{"formula": "a-InGaZnO4", "case": "O atom (neighbours In at 2.04 Å (which has 4 O), Zn at 2.08 Å (5 O), In at 2.10 Å (6 O)), defect-free, quenched sample 5, 1 eV broadening, energy scale calibrated to ZnO's measured peak", "xc": "r2SCAN with a full core hole", "remark": "not checked against measurements; a learned potential made the glass", "σ_peak (O K-edge absorption, 1st of 4 peaks) [Mb]": 0.91, "X-ray absorption cross-section σ at the 2nd of 4 O K-edge peaks [Mb]": 0.76, "absolute height of the 3rd of 4 oxygen K-edge absorption peaks [Mb]": 0.57, "O K-edge NEXAFS peak height (absolute cross section, 4th of 4 peaks) [Mb]": 0.37}
{"formula": "a-In2O3", "case": "O atom (neighbours In at 2.15 Å (which has 5 O), In at 2.15 Å (5 O), In at 2.18 Å (5 O), In at 2.41 Å (5 O)), defect-free, quenched sample 2, 1 eV broadening, energy scale calibrated to ZnO's measured peak", "xc": "LAK with a full core hole on r2SCAN geometries", "remark": "not checked against measurements; a learned potential made the glass", "σ_peak (O K-edge absorption, 1st of 3 peaks) [Mb]": 1.21, "X-ray absorption cross-section σ at the 2nd of 3 O K-edge peaks [Mb]": 0.63, "absolute height of the 3rd of 3 oxygen K-edge absorption peaks [Mb]": 0.50}
{"formula": "amorphous InGaZnO_x (In/Ga/Zn molar ratio 5/1/6)", "case": "O atom (neighbours Zn at 2.02 Å (which has 4 O), In at 2.14 Å (5 O), Zn at 2.24 Å (5 O), In at 2.36 Å (6 O)), defect-free, quenched sample 4, 1 eV broadening, energy scale calibrated to ZnO's measured peak", "xc": "r2SCAN with a full core hole", "remark": "not checked against measurements; a learned potential made the glass", "σ_peak (O K-edge absorption, 1st of 2 peaks) [Mb]": 0.86, "X-ray absorption cross-section σ at the 2nd of 2 O K-edge peaks [Mb]": 0.90}
{"formula": "amorphous In-Ga-Zn oxide (In:Ga:Zn = 3:1:1)", "case": "O atom (neighbours Ga at 1.87 Å (which has 4 O), Zn at 1.99 Å (4 O), In at 2.14 Å (6 O), In at 2.54 Å (6 O)), defect-free, quenched sample 3, 1 eV broadening, energy scale calibrated to ZnO's measured peak", "xc": "r2SCAN with half a core hole", "remark": "not checked against measurements; a learned potential made the glass", "σ_peak (O K-edge absorption, 1st of 4 peaks) [Mb]": 1.05, "X-ray absorption cross-section σ at the 2nd of 4 O K-edge peaks [Mb]": 0.95, "absolute height of the 3rd of 4 oxygen K-edge absorption peaks [Mb]": 1.06, "O K-edge NEXAFS peak height (absolute cross section, 4th of 4 peaks) [Mb]": 0.62}